Computed values

At the DFT (r2SCAN) level, Mo2LuNaO8 (space group I-4) shows a valence-band separation E_v1 − E_v2 of 0.00 eV.

At the r²SCAN+rVV10 level, BeRe2O8 (space group P-3m1) shows a valence-band separation E_v1 − E_v2 of 0.04 eV.

At the DFT (r2SCAN) level, KNaBeF4 (space group P21/m) shows a valence-band separation E_v1 − E_v2 of 0.01 eV.

According to r²SCAN+rVV10, Pb2SiSe4 (space group P21/c) has a valence-band separation E_v1 − E_v2 of 0.00 eV.

At the DFT (r2SCAN) level, Rb3Pr2PmO6 (space group C2/m) shows a valence-band separation E_v1 − E_v2 of 0.00 eV.

According to DFT (r2SCAN), SiO2 (space group Ia-3d) has a valence-band separation E_v1 − E_v2 of 0.00 eV.

According to r²SCAN+rVV10, SrMgSbI (space group R-3m) has a valence-band separation E_v1 − E_v2 of 0.00 eV.

According to DFT (r2SCAN), YSi3N5 (space group P2_12_12_1) has a valence-band separation E_v1 − E_v2 of 0.00 eV.

According to DFT (r2SCAN), HgRbCs2H5 (space group I4/mcm) has a valence-band separation E_v1 − E_v2 of 0.73 eV.

At the r²SCAN+rVV10 level, TbRbCs2Cl6 (space group P2_1/c) shows a valence-band separation E_v1 − E_v2 of 0.00 eV.

According to r²SCAN+rVV10, SnIn4Se7 (space group Pmn2_1) has a valence-band separation E_v1 − E_v2 of 0.00 eV.

According to DFT (r2SCAN), HfCeCa2N4 (space group P2/m) has a valence-band separation E_v1 − E_v2 of 0.26 eV.

At the r²SCAN+rVV10 level, C8H7NdO9 (space group P-1) shows a valence-band separation E_v1 − E_v2 of 0.00 eV.

At the DFT (r2SCAN) level, Nb3LaO9 (space group C2/m) shows a valence-band separation E_v1 − E_v2 of 0.05 eV.

According to r²SCAN+rVV10, Ag2Cs4AsP (space group Amm2) has a valence-band separation E_v1 − E_v2 of 0.48 eV.

According to DFT (r2SCAN), NaC2N3 (space group P2_1/c) has a valence-band separation E_v1 − E_v2 of 0.00 eV.

At the DFT (r2SCAN) level, RhScO3 (space group Cmcm) shows a valence-band separation E_v1 − E_v2 of 0.19 eV.

According to r²SCAN+rVV10, AlSr3P3 (space group Pnma) has a valence-band separation E_v1 − E_v2 of 0.00 eV.

According to DFT (r2SCAN), SrSbO2Cl (space group Cmcm) has a valence-band separation E_v1 − E_v2 of 1.09 eV.

At the r²SCAN+rVV10 level, ZnLaCsSe3 (space group Cmcm) shows a valence-band separation E_v1 − E_v2 of 0.00 eV.

According to r²SCAN+rVV10, NbPCl10 (space group P-1) has a valence-band separation E_v1 − E_v2 of 0.00 eV.

At the r²SCAN+rVV10 level, BiGa2Se4 (space group P4/nnc) shows a valence-band separation E_v1 − E_v2 of 0.00 eV.

At the DFT (r2SCAN) level, Bi(BF4)3 (space group P63/m) shows a valence-band separation E_v1 − E_v2 of 0.00 eV.

According to r²SCAN+rVV10, CeBaK2S4 (space group Imma) has a valence-band separation E_v1 − E_v2 of 0.08 eV.